At the r²SCAN level, Ti_Si–Hᵢ in β-Si₃N₄ in P6₃/m, no. 176 (net charge -1 e) shows a Bader charge of N (mean over 2 atoms 1.8 Å from the defect's centre) of -2.08 e, a Bader charge of Si (mean over 2 atoms 2.2 Å from the defect's centre) of 3.09 e, a Bader charge of N (one atom 2.4 Å from the defect's centre, the lower in value of 2 sorts there) of -2.30 e, a Bader charge of N (one atom 2.4 Å from the defect's centre, the higher in value of 2 sorts there) of -2.09 e, a Bader charge of N (one atom 2.6 Å from the defect's centre) of -2.31 e and a Bader charge of N (one atom 2.7 Å from the defect's centre) of -2.12 e.
At the r²SCAN level, As on Ga's site in wurtzite GaN in P63mc (charge 0, atom: N with 1 As at 1.93 Å and 3 Ga at 1.96 to 2.00 Å, 1.9 Å from the defect) shows a Bader charge of N (ground state) of -1.53 e and a change in the Bader charge of N (from the perfect crystal) of 0.08 e.
At the r2SCAN on r2SCAN+rVV10 geometries level, an N atom (bonded to 2 C, and to Si of the surface) of intact adsorbed 1,2,4-triazole on dehydrated amorphous SiO₂ surface exposing strained silicon atoms and bearing 1.4 free OH groups per square nanometer (adsorption density 0.69 nm⁻²) (remark: one small patch, and a learned potential made the glass; the surface is metastable, as it has a lower form) shows a Bader charge of N (ground state) of -1.48 e, a Bader charge of N (with the core hole, counting its charge) of -1.27 e and an adsorbate's gain of Bader electrons with the core hole (which overstates the charge transfer) of 0.13.
According to r²SCAN, V_N–Hᵢ in 2H-AlN (charge -2, atom: N with 4 Al at 1.83 to 1.95 Å, 2.3 Å from the defect) (remark: the vacancy's electrons may be shared out unevenly) has a Bader charge of N (ground state) of -2.40 e and a change in the Bader charge of N (from the perfect crystal) of 0.00 e.
According to r2SCAN on r2SCAN+rVV10 geometries, an N atom (bonded to H, N and C, and to Mo of the surface) of intact adsorbed 1,2,4-triazole on clean Mo(110) (adsorption density 0.89 nm⁻²) has a Bader charge of N (ground state) of -0.85 e, a Bader charge of N (with the core hole, counting its charge) of -0.95 e and an adsorbate's gain of Bader electrons with the core hole (which overstates the charge transfer) of 0.70.